We ran DFT-r2SCAN on trigonal hafnium aluminum carbide Hf3AlC2 (P-3m1) and found that its E_f is -0.88 eV atom⁻¹.
We ran r2SCAN+rVV10 on monoclinic lithium vanadium molybdenum oxide LiVMoO6 (P2_1/m) and found that its E_f is -2.35 eV atom⁻¹.
We ran r2SCAN+U on cubic copper tin oxide Cu6SnO8 (Fm-3m) and found that its E_f is -0.99 eV atom⁻¹.
When cubic Laves phase LaOs2 (no spin) is calculated with DFT-r2SCAN, the E_f is -0.03 eV atom⁻¹.
When orthorhombic copper tantalum molybdenum oxide CuTa8Mo7O32 (Fmmm) is calculated with r2SCAN+U, the E_f is -2.63 eV atom⁻¹.
We ran DFT-r2SCAN on NiCr3Ru4(BO3)8 (R-3) and found that its E_f is -2.06 eV atom⁻¹.
When orthorhombic Hf4AsN4Te (Pmma) is calculated with DFT-r2SCAN, the E_f is -1.59 eV atom⁻¹.
We ran r2SCANh on rhombohedral Zn8Al8BiAs7S8 (R3m) and found that its E_f is -0.78 eV atom⁻¹.
When SrCaLaIn5As6 (P3m1) is calculated with r2SCAN+rVV10, the E_f is -0.85 eV atom⁻¹.
We ran r2SCAN+rVV10 on trigonal sodium strontium oxide Na2SrO2 (P-3m1) and found that its E_f is -2.03 eV atom⁻¹.
We ran DFT-r2SCAN on hexagonal CoRu3 intermetallic (P6_3/mmc) and found that its E_f is 0.13 eV atom⁻¹.
When Ca6Zn2As2Se5 (R-3m) is calculated with r2SCAN+rVV10, the E_f is -1.82 eV atom⁻¹.
When rhombohedral silver titanium sulfide Ag3Ti4S8 (R3m) is calculated with DFT-r2SCAN, the E_f is -1.16 eV atom⁻¹.
We ran DFT-r2SCAN on Mg29Zn8Sc2O40 (Pmm2) and found that its E_f is -2.71 eV atom⁻¹.
When orthorhombic tungsten trioxide (Pnma) is calculated with DFT-HSE06, the E_f is -2.12 eV atom⁻¹. Experimentally, WO3 (yellow, P21/c) has a formation enthalpy of -200.8 kcal/mol (298 K).
When ScCo2Si (Cmcm) is calculated with DFT-r2SCAN, the E_f is -0.51 eV atom⁻¹.
When rhombohedral lead tin telluride PbSnTe2 (R-3m) is calculated with r2SCAN+rVV10, the E_f is -0.38 eV atom⁻¹.
We ran r2SCAN+rVV10 on monoclinic PdPtSb2Se2 (P2_1) and found that its E_f is -0.45 eV atom⁻¹.
We ran DFT-PBEsol on BaGeN2 (Cmce) and found that its E_f is -0.64 eV atom⁻¹.
We ran DFT-r2SCAN on tetragonal Co2Pd2Pt intermetallic (P4/mmm) and found that its E_f is -0.07 eV atom⁻¹.
When hexagonal Nb3IrAl2 intermetallic (P6/mmm) is calculated with DFT-r2SCAN, the E_f is -0.44 eV atom⁻¹.
When Ta3SiC (Cmcm) is calculated with DFT-r2SCAN, the E_f is -0.68 eV atom⁻¹.
When orthorhombic Ca3GeS4 (Pmn2_1) is calculated with DFT-HSE06, the E_f is -1.80 eV atom⁻¹.
When monoclinic MgZnGeSeBrCl3 (Pm) is calculated with DFT-r2SCAN, the E_f is -1.30 eV atom⁻¹.
When Os3Ir2ZnSi4 (R-3m) is calculated with DFT-r2SCAN, the E_f is -0.37 eV atom⁻¹.
When cubic bismuth thorium oxide Bi2Th2O7 (Fd-3m) is calculated with DFT-r2SCAN, the E_f is -2.71 eV atom⁻¹.
We ran r2SCAN+U on Ni7Al2O10 (P-1) and found that its E_f is -1.74 eV atom⁻¹.
When cubic SnB3O6 (Pa-3) is calculated with DFT-PBEsol, the E_f is -2.13 eV atom⁻¹.
We ran r2SCAN+rVV10 on monoclinic SrPbSnTeSe2 (Cm) (no spin) and found that its E_f is -1.06 eV atom⁻¹.
We ran DFT-r2SCAN on rhombohedral Li2MgV4B10F2 (R-3m) and found that its E_f is -1.11 eV atom⁻¹.
We ran r2SCAN+U on orthorhombic rubidium lead lanthanum fluoride RbPbLaF6 (Imm2) and found that its E_f is -3.51 eV atom⁻¹.
We ran DFT-r2SCAN on Na3LiGa3Ge3O12(OH) (R3c) and found that its E_f is -1.93 eV atom⁻¹.